DFT results

Fe2Pt3Ni3 (C2/m), (001) biaxial strain, ε = +2%
functional: DFT-PBE
volume: 13.5 Å³ per atom

WMo2ReS8 (Pmm2), -1.5% uniaxial strain along [001]
functional: PBE+D3(BJ)
energy relative to the unstrained cell: 2.422 meV/atom
uniaxial stress, positive in tension: -2.972 GPa

Re4S2Se3Te3 (P3m1)
functional: DFT-r2SCAN
remark: doubtful: it includes the strain energy of another functional's geometry
formation energy: -0.03 eV per atom

GaSbSe3 (R3m), under 8 GPa
functional: optB88-vdW
density of states within about 0.2 eV of the Fermi level: 0.506 states/eV per atom

WCoAs (P4/nmm)
functional: PET-OMat-S (machine-learned potential)
lowest optical phonon at the zone centre (negative if imaginary): 99.62 cm⁻¹

SrRuS3 (Imma)
functional: MACE-MPA-0 (machine-learned potential)
remark: doubtful: it relaxed to a cell whose proportions differ from the given one's by over 8%
volume: 20.4 Å³ per atom

PtPdSi2 (Cc)
functional: MACE-MPA-0 (machine-learned potential)
volume: 15.0 Å³ per atom

HfZr2GeO8 (Amm2)
functional: DFT-r2SCAN
lattice constant a: 3.581 Å
lattice constant b: 6.886 Å
lattice constant c: 10.68 Å
density: 7.083 g/cm³
mean distance to the nearest neighbour: 1.957 Å
shortest distance from Zr to its first shell of neighbours: 1.924 Å

Cr2SeTe (Pmn2_1), ε_[100] = +1.6%, uniaxial
functional: DFT-PBEsol
longest distance from Se to its first shell of neighbours: 2.609 Å
mean transverse strain: -0.697 %

TiSSe, isolated sheet, lattice parameters set to SnSSe values
functional: HSEsol
remark: doubtful
electron affinity: 5.10 eV

CdZn3S3Se (R3m)
functional: DFT-PBEsol
volume: 21.3 Å³ per atom

PbBiFeTiO6 (Imm2), (001) biaxial strain, ε = +2%
functional: PET-OMat-S (machine-learned potential)
volume: 14.0 Å³ per atom